Simulation summary

1. CoNi2AuIn2 (P-4m2): LDA (remark: not the ground state) near-Fermi-level density of states (DOS, window half-width ≈ 0.2 eV) 1.336 states/eV per atom, spin polarization near E_F -64.04 %, maximum spin magnetic moment on a single atom 1.183 μ_B
2. Y3CuAg2Sn3 (P-62m), in the unit cell of Y3CuAg2Al3: GGA-PBEsol near-Fermi-level density of states (DOS, window half-width ≈ 0.2 eV) 0.574 states/eV per atom